DFT results

compound, symmetry, case, theory, cell parameter a [Å], lattice parameter c [Å], density [g cm⁻³], mean nearest-neighbor separation [Å], d_min(Al–first shell) [Å], longest Al–neighbour distance in the first coordination sphere [Å]
MgAl2SiO6, P-3m1, -3% biaxial strain in the (0001) plane, PBE+D3(BJ), 2.815, 14.19, 3.450, 1.782, 1.689, 1.761